hexagonal Ag3Dy3GeSi2 (P-62m) / HISS / net magnetization 1.68 μB per atom
tetragonal Fe3V (I4/mmm) / r2SCAN (remark: doubtful) / formation enthalpy -0.02 eV/atom
trigonal LiNaNb2S4 (P-3m1) / PET-OMat-S (machine-learned potential) / VRH shear modulus G 47.93 GPa / Young's modulus (Voigt–Reuss–Hill average) 118.8 GPa / elastic stiffness coefficient c11 155.9 GPa / elastic stiffness coefficient c12 54.21 GPa / elastic stiffness coefficient c13 34.45 GPa / elastic stiffness coefficient c33 132.3 GPa
LuTeSe2O (P4/nmm) / mBEEF (remark: doubtful: it includes the strain energy of another functional's geometry) / formation enthalpy -1.53 eV/atom